crystal; symmetry; system; theory; distance from the S atom to its nearest neighbour, F (charge +3) [Å]; displacement of the S atom from the lattice site (charge +3) [Å]
α-aluminum trifluoride; R-3c; sulfur incorporated on the fluorine sublattice; HSE; 1.62; 1.49